{"compound": "TiMnSb(1 0 0) surface", "space_group": "P4/nmm", "system": "6.1 Å thick layer", "method": "GGA-PBEsol", "remark": "doubtful", "electronic density of states near the Fermi level (within about 0.2 eV) [states/eV per atom]": 0.852, "spin polarisation of the electronic states near the Fermi level [%]": -6.14, "maximum atom-resolved spin moment [μB]": 1.806}
{"compound": "dibarium magnesium disilicate", "space_group": "C2/c", "system": "Si-site Fe (FeSi), 1 out of 8", "method": "r2SCAN+rVV10", "total spin magnetic moment of the cell [μB]": 4, "maximum atom-resolved spin moment [μB]": 2.945}
{"compound": "Ir2PdGa3", "space_group": "P4/mmm", "system": "(110) surface, 4.1 Å film", "method": "PET-OMat-S (machine-learned potential)", "surface energy per unit area [J/m2]": 1.34}
{"compound": "HfMoGe", "space_group": "P31m", "system": "Hf-site W (WHf), 1 out of 9", "method": "OFR2", "remark": "doubtful: it includes the strain energy of another functional's geometry", "ΔE_sub [eV]": 1.64}
{"compound": "Sc4GaC2Bi", "space_group": "P-6m2", "system": "neutral Sc vacancy (VSc) (site 1 of 2), 32 atoms per supercell", "method": "GGA-PBEsol", "electronic density of states near the Fermi level (within about 0.4 eV) [states/eV per atom]": 0.512}
{"compound": "Ni2AgIn2", "system": "thin (11-20)-oriented layer, thickness ≈ 9 Å, Co substituted for the outermost Ag", "method": "HSE", "net magnetization [μB/atom]": 0.21}
{"compound": "MgCdS2", "space_group": "Pmc21", "system": "neutral Cd interstitial, 32-atom cell, from the pure elements", "method": "GGA-PBEsol", "energy of formation [eV]": 2.42}
{"compound": "V2Al3(0 0 1) surface", "space_group": "P4132", "system": "10.0 Å thick layer", "method": "WC", "vacuum work function [eV]": 3.98}